compound; space group; system; theory; remark; result
ordered Ta0.5Nb0.5N; P-6m2; -; LDA; -; "DOS at EF 0.188 states/eV per atom; Fermi velocity averaged over the Fermi surface 4.652 10⁵ m/s"
FeIr3Sn4; R3; (0001) plane strained biaxially by +2.4%; RPBE; not the ground state; "DOS at EF 0.576 states/eV per atom; degree of spin polarisation around EF -52.20 %; max. atomic spin moment ms 1.985 μ_B"
Mn4Bi3As; P-6m2; same cell size and shape as Mn4Sb3As; vdW-DF-cx; -; "DOS at EF 0.626 states/eV per atom; degree of spin polarisation around EF -5.48 %; max. atomic spin moment ms 3.138 μ_B"
ordered Si0.5Sn0.5; Fm-3m; -; revPBE; -; "DOS at EF 0.553 states/eV per atom; Fermi velocity averaged over the Fermi surface 12.75 10⁵ m/s"